First-principles data

bare amorphous Al2O3, Ru atom (bonded to 10 C, and to Al of the surface) of intact adsorbed RuCp2, coverage 0.90 per nm² / r2SCAN ΔSCF on r2SCAN+rVV10 geometries (remark: not checked against measurements; one small patch, and a learned potential made the glass; a bond of the surface opens; less sure for a transition metal in a compound) / core-level Ru 3d5/2 binding-energy shift (relative to Ru bonded to 10 C in gaseous RuCp2) 2.23 eV / initial-state part of the Ru 3d5/2 shift (relative to Ru bonded to 10 C in gaseous RuCp2) 3.13 eV / final-state (screening) part of the Ru 3d5/2 shift (relative to Ru bonded to 10 C in gaseous RuCp2) -0.90 eV
bare GaN(10-10), Ru atom (bonded to 9 C, and to Ga of the surface) of intact adsorbed RuCp2, coverage 1.01 per nm² / r2SCAN ΔSCF on r2SCAN+rVV10 geometries (remark: not checked against measurements; partly dissociated, with a bond stretched by over 18%; less sure for a transition metal in a compound) / core-level Ru 3d5/2 binding-energy shift (relative to Ru bonded to 10 C in gaseous RuCp2) -0.35 eV / initial-state part of the Ru 3d5/2 shift (relative to Ru bonded to 10 C in gaseous RuCp2) 1.26 eV / final-state (screening) part of the Ru 3d5/2 shift (relative to Ru bonded to 10 C in gaseous RuCp2) -1.61 eV